Simulation summary

the potassium scandium tin fluoride KScSnF₆ (space group P3) was studied in DFT (r2SCAN), where its first-neighbor distance r(Sc–F) equals 1.97 Å, its first-neighbor distance r(Sn–F) equals 2.22 Å and its first-neighbor distance r(K–F) equals 2.64 Å.
Within r²SCAN+rVV10, C₁₄H₁₈F₂N₆O₆ (space group P1̄) is found to have an electron band mass of 5.90 m0.
AlSbO₄ (space group Pnc2) was studied in r²SCAN with spin–orbit coupling, where its valence-band spin splitting equals 3 meV and its CB spin splitting equals 0.00 meV.
the nickel gallium boride Ni₄GaB (space group Immm) was studied in DFT (r2SCAN), where its unscreened Drude plasma frequency ħω_p equals 3.80 eV, its unscreened plasma energy (minimum over polarisation directions) equals 3.02 eV, its energy of the lowest-lying plasmon equals 18.62 eV, its Q_LSP (−ε′/ε″) at 633 nm equals 0.55, its absorptance averaged over the solar spectrum in the opaque limit equals 37 % and its T_lum (film thickness 10 nm) equals 33 %.
Within DFT (r2SCAN), the Pu-Sn compound PuSn₃ (space group Pm3̄m) is found to have a first-neighbor distance r(Pu–Sn) of 3.30 Å.
Within r²SCAN+rVV10, ZrGeTeSe₃ (space group Cmc2₁) is found to have a volume of 27.0 Å³/atom.
RbTh₂(PO₄)₃ (space group C2/c) was studied in DFT (r2SCAN), where its bulk modulus B_0 equals 96 GPa.
Within hybrid DFT (HSE06), YbMo6Se8 (space group R-3) is found to have a calculated band gap of 0.00 eV. Experiment gives it a band gap of 0 eV (hR15, a metal, no gap).